Computed values

## RaFeTeO6 (P312), neutral O vacancy, 27-atom cell
DFT-r2SCAN results
net spin magnetisation per cell: 8 Bohr magnetons
highest spin magnetic moment among all atomic sites: 3.032 Bohr magnetons

## monoclinic SnZnSi₂O₇ (C2/c), substitutional Al impurity at the Zn site (Al_{Zn}), 1-in-4 replacement
DFT-r2SCAN results
net spin magnetisation per cell: 1 Bohr magnetons
highest spin magnetic moment among all atomic sites: 0.216 Bohr magnetons

## rhombohedral SrKBr₃ (R3̄), substitutional Se impurity at the Br site (Se_{Br}), 4.17% Se substitution
WC results
net spin magnetisation per cell: 1 Bohr magnetons
highest spin magnetic moment among all atomic sites: 0.360 Bohr magnetons

## NiBiF5 (C2/c), S substituting for F (site 1 of 3), 1 in 20
DFT-r2SCAN results
remark: not the ground state
net spin magnetisation per cell: 9 Bohr magnetons
highest spin magnetic moment among all atomic sites: 1.798 Bohr magnetons

## SnSr2O4 (P4_2/ncm), rhenium at the tin position, site fraction 1/4
DFT (LDA) results
net spin magnetisation per cell: 3 Bohr magnetons
highest spin magnetic moment among all atomic sites: 1.979 Bohr magnetons

## LiAg2BiCl6 (R3), neutral Ag vacancy (site 2 of 2), 30-atom cell
r2SCAN+D3(BJ) results
net spin magnetisation per cell: 1 Bohr magnetons
highest spin magnetic moment among all atomic sites: 0.148 Bohr magnetons

## wurtz-stannite Cu₂MgSiSe₄, substitutional W impurity at the Si site (W_{Si}), 25% W substitution
DFT-PBEsol results
net spin magnetisation per cell: 2 Bohr magnetons
highest spin magnetic moment among all atomic sites: 1.107 Bohr magnetons

## orthorhombic VBiMg₂O₆ (Cmcm), substitutional Cl impurity at the O site (Cl_{O}) (4-fold site), 1-in-24 replacement
DFT-PBEsol results
remark: doubtful: the moment doesn't fit the electron count, so bands are partly filled on this k-mesh
net spin magnetisation per cell: 0.576 Bohr magnetons
highest spin magnetic moment among all atomic sites: 0.160 Bohr magnetons

## AgP₂VS₆, neutral missing S atom (Va_{S}) (site 1 of 3) in a sheet, 20 atoms per supercell
DFT-HSE06 results
remark: not the ground state
net spin magnetisation per cell: 4 Bohr magnetons
highest spin magnetic moment among all atomic sites: 1.821 Bohr magnetons

## orthorhombic HfMnMgSe₄ (Imma), neutral missing Mn atom (v_{Mn}), 28 atoms per supercell
DFT-HSE06 results
net spin magnetisation per cell: 5 Bohr magnetons
highest spin magnetic moment among all atomic sites: 4.516 Bohr magnetons

## orthorhombic HfZn₂O₄ (Imma), substitutional Sb impurity at the Zn site (Sb_{Zn}) (4-fold site), 1-in-8 replacement
DFT-r2SCAN results
net spin magnetisation per cell: 0.999 Bohr magnetons
highest spin magnetic moment among all atomic sites: 0.316 Bohr magnetons

## trigonal Cr₂Hf₄CN₅ (P3̄m1), neutral missing N atom (v_{N}) (next to 6 Cr), 48 atoms per supercell
DFT-HSE06 results
remark: doubtful
net spin magnetisation per cell: 17.84 Bohr magnetons

## orthorhombic CN (Pnnm), substitutional Ni impurity at the N site (Ni_{N}), 1-in-24 replacement
DFT-PBEsol results
net spin magnetisation per cell: 1 Bohr magnetons
highest spin magnetic moment among all atomic sites: 0.239 Bohr magnetons

## InGa5Sb6 (P3m1), neutral Ga vacancy (site 5 of 5), 36-atom cell
DFT (LDA) results
remark: doubtful: the moment doesn't fit the electron count, so bands are partly filled on this k-mesh
net spin magnetisation per cell: 0.561 Bohr magnetons
highest spin magnetic moment among all atomic sites: 0.118 Bohr magnetons

## GeS2 (I-42d), Al substituting for Ge, 25% Al
AM05 results
remark: doubtful: the moment doesn't fit the electron count, so bands are partly filled on this k-mesh
net spin magnetisation per cell: 0.887 Bohr magnetons
highest spin magnetic moment among all atomic sites: 0.086 Bohr magnetons

## Cd4Zn3S6Se (R3m), neutral Cd vacancy (site 1 of 4), 42-atom cell
DFT (LDA) results
remark: doubtful
net spin magnetisation per cell: 0.384 Bohr magnetons
highest spin magnetic moment among all atomic sites: 0.096 Bohr magnetons